Computed values

## ThB6 (Pm-3m)
PBEsol results
density of electronic states g(E) within roughly 0.2 eV on either side of the Fermi level: 0.226 states/eV per atom

## V2Nb4C3N3 (C2/m), (100) face, 4.6 Å thick film
PBEsol results
density of electronic states g(E) within roughly 0.2 eV on either side of the Fermi level: 0.542 states/eV per atom

## CdZn3Mg2O6 (Cm)
SevenNet-l3i5 (machine-learned potential) results
formation energy from the elements: -1.8 eV/atom

## Hf2Nb3 (Fmmm), (010) surface, 7.4 Å film
PBEsol results
density of electronic states g(E) within roughly 0.2 eV on either side of the Fermi level: 1.553 states/eV per atom